First-principles data

[r2SCAN meta-GGA] amorphous Ga-Zn oxide (Ga:Zn = 2:1), O atom (bonded to 3 Ga; to 4 Ga without the defect; 3.75 Å from the defect) at an O vacancy holding two H (charge 0; as two H on metals; the missing O was bonded to 3 Ga; nearest metals Ga at 1.6 Å, Ga at 2.2 Å, Ga at 3.1 Å, Zn at 3.2 Å and Ga at 3.3 Å) (remark: not checked against measurements; a learned potential made the glass; with the core hole its sign may differ): ΔEB(O 1s, initial state) with respect to the pristine-film O average = 0.08 eV, O 1s binding energy shift without final-state effects, relative to the same atom in the absence of the defect = -0.41 eV
[r2SCAN meta-GGA] a-In–Ga–Zn–O with cation ratio In:Ga:Zn = 1:2:1, O atom (bonded to 2 In and 1 Ga; 3.70 Å from the defect) at an O vacancy (charge +2; the missing O was bonded to 2 In and 1 Ga; nearest metals In at 2.4 Å, Ga at 2.6 Å, Ga at 2.8 Å, In at 3.0 Å and Ga at 3.2 Å) (remark: not checked against measurements; a learned potential made the glass; without the cell's charged background, about 0.2 eV higher per unit of positive charge; with the core hole its sign may differ): ΔEB(O 1s, initial state) with respect to the pristine-film O average = -0.51 eV, O 1s binding energy shift without final-state effects, relative to the same atom in the absence of the defect = -0.14 eV
[r2SCAN meta-GGA] a-In–Ga–Zn–O with cation ratio In:Ga:Zn = 1:1:4, O atom (bonded to 1 In and 2 Zn; to 1 In and 3 Zn without the defect; 3.71 Å from the defect) at interstitial H (charge -1; as a hydroxyl; nearest metals Ga at 2.5 Å, In at 2.5 Å, In at 2.6 Å, In at 2.7 Å and Zn at 2.8 Å) (remark: not checked against measurements; a learned potential made the glass; it may ionize in a larger cell; metals trap two of the electrons, and in HSE06 such forms are almost never as stable as charge +1; includes a lasting rearrangement of the glass; without the cell's charged background, about 0.2 eV higher per unit of positive charge; with the core hole its sign may differ): ΔEB(O 1s, initial state) with respect to the pristine-film O average = -0.04 eV, O 1s binding energy shift without final-state effects, relative to the same atom in the absence of the defect = 0.45 eV
[r2SCAN meta-GGA] amorphous InGaZnO4, O atom (bonded to 1 In and 2 Ga; 2.40 Å from the defect) at interstitial H (charge -1; as a hydroxyl; nearest metals Ga at 2.5 Å, Ga at 2.5 Å, Ga at 2.8 Å, Ga at 2.9 Å and In at 3.0 Å) (remark: not checked against measurements; a learned potential made the glass; metals trap two of the electrons, and in HSE06 such forms are almost never as stable as charge +1; includes a lasting rearrangement of the glass; without the cell's charged background, about 0.2 eV higher per unit of positive charge; with the core hole its sign may differ): ΔEB(O 1s, initial state) with respect to the pristine-film O average = -0.04 eV, O 1s binding energy shift without final-state effects, relative to the same atom in the absence of the defect = -0.21 eV
[r2SCAN meta-GGA] a-In–Ga–Zn–O with cation ratio In:Ga:Zn = 2:1:1, O atom (bonded to 2 In, 1 Ga and 1 Zn; 2.81 Å from the defect) at interstitial H (charge +1; as a hydroxyl; nearest metals In at 2.6 Å, Ga at 2.6 Å, In at 2.6 Å, Ga at 2.6 Å and In at 2.9 Å) (remark: not checked against measurements; a learned potential made the glass; includes a lasting rearrangement of the glass; without the cell's charged background, about 0.2 eV higher per unit of positive charge; with the core hole its sign may differ): ΔEB(O 1s, initial state) with respect to the pristine-film O average = 0.23 eV, O 1s binding energy shift without final-state effects, relative to the same atom in the absence of the defect = -0.14 eV
[r2SCAN meta-GGA] a-In–Ga–Zn–O with cation ratio In:Ga:Zn = 3:1:1, O atom (neighbours In at 2.13 Å (which has 5 O), Ga at 2.16 Å (5 O), In at 2.22 Å (5 O), In at 2.27 Å (5 O)), defect-free, melt-quenched sample 2 (remark: not checked against measurements; a learned potential made the glass): ΔEB(O 1s, initial state) with respect to the pristine-film O average = 0.23 eV
[r2SCAN meta-GGA] a-In–Ga–Zn–O with cation ratio In:Ga:Zn = 2:2:1, O atom (bonded to 3 In and 1 Ga; 3.77 Å from the defect) at interstitial H (charge +1; as a hydroxyl; nearest metals Ga at 2.4 Å, Ga at 2.4 Å, In at 2.9 Å, In at 3.1 Å and Ga at 3.1 Å) (remark: not checked against measurements; a learned potential made the glass; without the cell's charged background, about 0.2 eV higher per unit of positive charge; with the core hole its sign may differ): ΔEB(O 1s, initial state) with respect to the pristine-film O average = 0.01 eV, O 1s binding energy shift without final-state effects, relative to the same atom in the absence of the defect = 0.10 eV
[r2SCAN meta-GGA] a-In–Ga–Zn–O with cation ratio In:Ga:Zn = 2:1:2, O atom (bonded to 3 In and 1 Zn; 2.91 Å from the defect) at an O vacancy holding one H (charge +1; as H on metal; the missing O was bonded to 1 In and 2 Ga; nearest metals Ga at 2.1 Å, Ga at 2.4 Å, In at 2.7 Å, Zn at 3.2 Å and Zn at 3.2 Å) (remark: not checked against measurements; a learned potential made the glass; without the cell's charged background, about 0.2 eV higher per unit of positive charge; with the core hole its sign may differ): ΔEB(O 1s, initial state) with respect to the pristine-film O average = -0.01 eV, O 1s binding energy shift without final-state effects, relative to the same atom in the absence of the defect = 0.31 eV